Calculations on the reaction Ru(C2H5)Cp(CO)2* → Ru(cyclo[CCHCHCHCH])(C2H5)(CO)2* + H* on Ru(10-15) precovered with 8.9 CO per nm² (1.69 nm² cell) with optB88-vdW//rev-vdW-DF2 (remark: the same calculation in rev-vdW-DF2 missed its lab check on clean surfaces' barriers; the barrier may be far too high, as the path may not begin at the reactant's lowest pose) yield an E$_{a}$ from the adsorbed reactant of 1.14 eV.
Calculations on the decomposition of surface-bound RhCl3 to surface-bound RhCl2 and Cl on Rh(111) with 23.8 coadsorbed B atoms per nm² (simulation cell of 1.01 nm² in the surface plane) with RPBE//rev-vdW-DF2 (remark: the surface itself rearranges; the layer rearranges into a lower form than its reference; an adsorbed state may be short-lived; it may split as it lands; the layer has a lower arrangement that the search missed; the saddle has no imaginary mode on a rigid slab; counts from the reactant's rearranged layer; the saddle is mainly another motion than the bond's breaking) yield an E$_{a}$ from the adsorbed reactant of 0.01 eV.
Calculations on CN* → C* + N* on N-precovered Ir(111) (5.8 N/nm²) (A = 1.03 nm²) with r²SCAN+rVV10//rev-vdW-DF2 (remark: the same calculation in rev-vdW-DF2 missed its lab check on clean surfaces' barriers; the barrier may be too high, as the path starts above the reactants' lowest state) yield an E$_{a}$ from the adsorbed reactant of 2.81 eV, a reverse barrier referenced to the products adsorbed separately of 1.69 eV and a transition-state energy relative to that on the clean surface, both referenced to the gas phase of 1.63 eV.
Calculations on the dissociation of adsorbed AlClF$_{2}$ into adsorbed AlClF and F on the Al/Ru-terminated RuAl(110) surface with r²SCAN+rVV10//rev-vdW-DF2 (remark: the same calculation in rev-vdW-DF2 missed its lab check; the slab's lower magnetic state isn't used; the top lies below the separated reactants or products) yield an E$_{a}$ from the adsorbed reactant of 0.49 eV and a TS energy vs. gas-phase reactant of -1.78 eV.
Calculations on dissociation of adsorbed N$_{2}$H$_{4}$ into 2 adsorbed NH$_{2}$ on Mo(321) at a F precoverage of 10.8 nm⁻² (A = 1.11 nm²) with optB88-vdW//rev-vdW-DF2 (remark: the same calculation in rev-vdW-DF2 missed its lab check on clean surfaces' barriers; the layer rearranges into a higher form than its reference, and a lower one may exist) yield an E$_{a}$ from the adsorbed reactant of 0.74 eV.
With optB88-vdW//rev-vdW-DF2, we obtain for the reaction Co(acac)3* → Co(CH3C(O)CHC(CH2)O)(acac)2* + H* on Si-terminated CoSi2(111) precovered with 2.0 N(CH3)2 per nm² (1.49 nm² cell, acac: acetylacetonate) (remark: the same calculation in rev-vdW-DF2 missed its lab check on clean surfaces' barriers) an E$_{a}$ from the adsorbed reactant of 1.47 eV and a TS energy vs. gas-phase reactant of 0.15 eV.
With RPBE//rev-vdW-DF2, we obtain for dissociation of adsorbed AlHI$_{2}$ into AlI$_{2}$* and H* on Al-terminated NiAl(100) an E$_{a}$ from the adsorbed reactant of 0.17 eV and a TS energy vs. gas-phase reactant of -1.80 eV.
With rev-vdW-DF2, we obtain for the reaction HfNI* → HfI* + N* on Hf/N-terminated HfN(100) (remark: this method missed its lab check) an E$_{a}$ from the adsorbed reactant of 3.52 eV.
Calculations on the dissociation step *Pt(CH$_{2}$)(CH$_{3}$)(CO)$_{2}$ → *Pt(CH$_{3}$)(CO)$_{2}$ + *CH$_{2}$ on the (111) facet of Pt with r²SCAN+rVV10//rev-vdW-DF2 (remark: the same calculation in rev-vdW-DF2 missed its lab check; a bond is so stretched that an adsorbate may be little more than its pieces; a ligand is bound by another atom than usual; the barrier may be far too high, as the path may not begin at the reactant's lowest pose) yield an E$_{a}$ from the adsorbed reactant of 0.80 eV.
With optB88-vdW//rev-vdW-DF2, we obtain for the splitting of surface-bound CH$_{3}$NH$_{2}$ into surface-bound CH$_{3}$NH and one hydrogen adatom on the molybdenum/silicon-terminated (110) face of tetragonal MoSi$_{2}$ (remark: the same calculation in rev-vdW-DF2 missed its lab check) an E$_{a}$ from the adsorbed reactant of 1.47 eV and a TS energy vs. gas-phase reactant of 0.09 eV.
Calculations on hydrogen loss from adsorbed CH$_{3}$CH(CH$_{3}$)NCCH$_{2}$ (CH$_{3}$CH(CH$_{3}$)NCCH$_{2}$* → CH$_{3}$C(CH$_{3}$)NCCH$_{2}$* + H*) on the Ni/Si-terminated NiSi(010) slab with bulk axes b < a < c with r²SCAN+rVV10//rev-vdW-DF2 (remark: the same calculation in rev-vdW-DF2 missed its lab check) yield an E$_{a}$ from the adsorbed reactant of 0.91 eV and a TS energy vs. gas-phase reactant of -2.41 eV.
With RPBE//rev-vdW-DF2, we obtain for CH$_{3}$CH$_{2}$CH$_{2}$* → CH$_{3}$CHCH$_{2}$* + H* on the Si/Ti-terminated C54-TiSi$_{2}$(131) surface (lattice parameters a < b < c) an E$_{a}$ from the adsorbed reactant of 0.68 eV.